DFT results

tetragonal divanadium nitride (I41/amd) by r²SCAN (remark: doubtful: it includes the strain energy of another functional's geometry) => formation energy -1.0 eV atom⁻¹; vs experiment: V2N (P-31m): formation enthalpy -264.5 kJ/mol (298 K)
monoclinic ordered Cd0.8Hg0.2S (Cm) by MACE-MPA-0+D3(BJ) (machine-learned potential) => formation energy -0.6 eV atom⁻¹
tetragonal Y2PdInSi4 (P4/mmm) by PET-OMAD-S (machine-learned potential) => formation energy -0.5 eV atom⁻¹
rhombohedral nickel carbide (R-3c) by GGA-PBE => formation energy 0.0 eV atom⁻¹; vs experiment: Ni3C (hexagonal, R-3c): formation enthalpy 36 kJ/mol, or 0.0933 eV/atom (298 K)
La2PtVO6 (P4/mmm) by GGA-PBEsol => formation energy -2.3 eV atom⁻¹
hexagonal tungsten disilicide (P6/mmm) by GGA-PBEsol => formation energy 0.2 eV atom⁻¹; vs experiment: WSi2 (I4/mmm): formation enthalpy -22.168 kcal/mol (298 K)
monoclinic ordered Ga0.75In0.25N (C2/m) by GGA-PBEsol (remark: doubtful: it includes the strain energy of another functional's geometry) => formation energy 0.0 eV atom⁻¹
WGeSi2O8 (Pm) by r²SCAN (remark: doubtful: it includes the strain energy of another functional's geometry) => formation energy -2.4 eV atom⁻¹
tetragonal Sr2ZrTiO6 (P4/mmm) by GGA-PBEsol (remark: doubtful: it includes the strain energy of another functional's geometry) => formation energy -3.3 eV atom⁻¹
monoclinic KCo2SnF9 (C2/c) by PBE+U => formation energy -2.4 eV atom⁻¹
tetragonal ordered In0.5Ga0.5Se (P4/ncc) by r2SCAN+rVV10 (remark: doubtful: it includes the strain energy of another functional's geometry) => formation energy -0.6 eV atom⁻¹
Sc5AlN6 (P2/m) by GGA-PBEsol => formation energy -1.9 eV atom⁻¹
rhombohedral InVGe2 (R3m) by revPBE => formation energy 0.3 eV atom⁻¹
trigonal TaW2MoSe8 (P3m1) by r²SCAN (remark: doubtful: it includes the strain energy of another functional's geometry) => formation energy -0.7 eV atom⁻¹
trigonal Ta2Si4C5Ge (P3m1) by rev-vdW-DF2 => formation energy 0.0 eV atom⁻¹
hexagonal TaGe (P63/mmc) by vdW-DF-cx (remark: doubtful: it includes the strain energy of another functional's geometry) => formation energy -0.1 eV atom⁻¹
tetragonal ordered GaP0.5Sb0.5 (P-4m2), P-4m2 atomic arrangement with 33% mixed pairs by GGA-PBEsol => formation energy -0.2 eV atom⁻¹
monoclinic RuCo3Si8 (C2/m) by MACE-MPA-0 (machine-learned potential) => formation energy -0.4 eV atom⁻¹
TaVC2 (P4/mmm) by PET-OMat-S (machine-learned potential) => formation energy -0.5 eV atom⁻¹
GeSc2Te4 (Cmme) by SevenNet-0 (machine-learned potential) => formation energy -0.8 eV atom⁻¹
tetragonal ordered Ge0.75Sn0.25 (P-4m2) by GGA-PBEsol => formation energy 0.0 eV atom⁻¹
trigonal AlB3N2As2 (P3m1) by GGA-PBEsol => formation energy -0.2 eV atom⁻¹
tetragonal K3Ta2NbO9 (P4/mmm) by GGA-PBEsol => formation energy -2.7 eV atom⁻¹
hexagonal ordered Si0.5Ge0.5 (P63/mmc) by AM05 (remark: doubtful: it includes the strain energy of another functional's geometry) => formation energy 0.3 eV atom⁻¹
monoclinic Co4HfZrSi4 (C2/m) by GGA-PBE => formation energy -0.8 eV atom⁻¹
rhombohedral lanthanum aluminum oxide (R3m) by GGA-PBEsol => formation energy -3.1 eV atom⁻¹; vs experiment: La2Al2O6 (R-3c): formation enthalpy -3588 kJ/mol (298 K)
orthorhombic TiSi3O8 (Immm) by MACE-MPA-0 (machine-learned potential) => formation energy -2.8 eV atom⁻¹
tetragonal germanium oxide (I41/amd) by GGA-PBEsol => formation energy -1.7 eV atom⁻¹; vs experiment: GeO2 (quartz type, P3121): formation enthalpy -131.7 kcal/mol
stannite-type CuZn2GaSe4 by PET-OMat-S (machine-learned potential) => formation energy -0.6 eV atom⁻¹
orthorhombic In3GaAs3Bi (Amm2) by PW91 => formation energy -0.1 eV atom⁻¹
monoclinic Ta3TiC4 (C2/m) by GGA-PBE => formation energy -0.8 eV atom⁻¹
tetragonal HfZrGe2O8 (I-4m2) by GGA-PBEsol => formation energy -2.7 eV atom⁻¹